Simulation summary

With r2SCAN, we obtain for interstitial H at the NiSi0.5Ge0.5(10-1)/Si0.5Ge0.5(111) interface (1.88·10¹⁴ at./cm²) (remark: the Fermi level reaches a band edge; an idealized interface; this method failed its lab check) an electron barrier of 0.56 eV and a hole barrier of 0.04 eV.

With r2SCAN+rVV10 with HSE06 band edges, we obtain for hexagonal NbAu2 (10-10) deposited on orthorhombic Ag2GeS3 (100) (remark: this method failed a lab check: a barrier's change between two metals on one substrate) an electron barrier of 0.61 eV and a hole barrier of 1.01 eV.